DFT results

Within PET-OMat-S (machine-learned potential), cubic sodium tetraselenophosphate (I-43m, no. 217) is found to have a volume of 25.1 Å³/atom. Within GGA-PBEsol, Ti6NiZn (Pm-3, no. 200) is found to have a volume of 15.0 Å³/atom. Within MACE-MPA-0 (machine-learned potential), TaNbN2 (Amm2, no. 38) ([100] axis strained uniaxially by -0.5%) is found to have a volume of 10.8 Å³/atom. MgZnTi2O6 (C2/c, no. 15) was studied in GGA-PBEsol, where its volume equals 12.2 Å³/atom.